zinc-blende BN, nitrogen self-interstitial, charge +1, spin 1, about D2d symmetry, nucleus: B with 4 N at 1.49 to 1.57 Å, 1.49 Å from the atom with the most spin, mean of 4 alike / PBEsol on HSE06 geometries / ¹¹B isotropic HFCC 10.2 MHz / ¹¹B anisotropic hyperfine constant b (A∥ = a + 2b) 4.32 MHz / boron-11 quadrupole coupling constant (QCC) 0.98 MHz / net unpaired spin inside the atomic Voronoi polyhedron 0.041 electrons